compound & theory & result \\
\hline
hexagonal VP(10-10) deposited on α-W(100) & r2SCAN+rVV10 & work of separation 4.30 J/m²; shortest distance across 2.37 Å; contact potential 0.63 eV \\
orthorhombic perovskite NaMgF3(001)/cubic LuNiSb(110) heterojunction & r2SCAN+rVV10 with HSE06 band edges & valence offset (film less substrate) -7.45 eV; conduction offset (film less substrate) 1.82 eV \\